Calculated properties

We ran RPBE//rev-vdW-DF2 on CH3OH(a) → CH2OH(a) + H(a) on the Ir(111) surface with a preadsorbed oxygen density of 9.7 atoms/nm² (1.03 nm² cell) (remark: not checked against measurements; the layer rearranges into a higher form than its reference, and a lower one may exist; the search may have missed a lower arrangement of the layer) and found that its reaction energy (each species adsorbed separately) is 0.77 eV.

When CFO* → CF* + O* on Rh(100) is calculated with r2SCAN+rVV10//rev-vdW-DF2 (remark: not checked against measurements), the reaction energy (each species adsorbed separately) is -0.13 eV.

When the reaction (EtCp)* → cyclo[C(CHCH3)CHCHCHCH]* + H* on Al-terminated NiAl(100) is calculated with r2SCAN+rVV10//rev-vdW-DF2 (remark: not checked against measurements), the reaction energy (each species adsorbed separately) is -0.37 eV.

When the etch step Cl2(g) → Cl (on a further Ge) + Cl (on a further Ge), with the surface's Ge-Ge and Ge-Ge parted, and Ge-F formed (the first reaction of Cl2 near the Ge-Ge back bond of (*Ge)GeF3; once the site has reacted with 2 F2) on Ge(111) covered by 1 ML F (one per top Ge atom) (1.25 nm² cell) is calculated with RPBE//r2SCAN+rVV10 (remark: not checked against measurements; a ligand bridges two atoms, which the equation doesn't show; an adsorbed atom starts beneath the surface), the reaction energy (from the separated reactants to the product) is -0.40 eV.